* Pb3S2I2 (space group C2/m): rev-vdW-DF2 volume 34.2 Å³ per atom
* ScHf5 (space group P-62m): r²SCAN volume 22.5 Å³ per atom